Simulation summary

Within RPBE, Si substituting for Cu at the coincidence interface of Al-terminated θ-CuAl2(001) with O-terminated α-quartz SiO2(0001) (A = 1.08 nm² per solute, coincidence lattice of 3:5 surface meshes, azimuthal rotation 15°, SiO2 strained by 3.5% and -0.4%) (remark: not checked against measurements; an idealized interface, with no sites tried inside the SiO2; the partner has distorted) is found to have a min E_seg vs. substitutional solute in bulk CuAl2 (E_seg < 0: segregation favored) of -0.18 eV. Within DFT (r2SCAN), Cl occupying Al sites at the (211) twin boundary of θ-CuAl2 (solute at the Al site with the most free volume, 1 atom per 0.74 nm²) (remark: not checked against measurements; the solute relaxes over 1 Å off that site) is found to have an impurity segregation energy with respect to a substitutional lattice site in bulk CuAl2 (negative if bound) of -0.69 eV. Within DFT-PBEsol, S substituting for Cu at the metastable form of the coincidence interface of Al-terminated θ-CuAl2(001) with Ta-terminated WC-type TaN(0001) (one solute atom per 1.08 nm², matched at 3:15 surface cells, rotated by 15°, TaN strained by 0.1% and -3.7%) (remark: not checked against measurements; an idealized interface, with no sites tried inside the TaN; the clean interface may be only metastable) is found to have a min E_seg vs. substitutional solute in bulk CuAl2 (E_seg < 0: segregation favored) of -1.95 eV.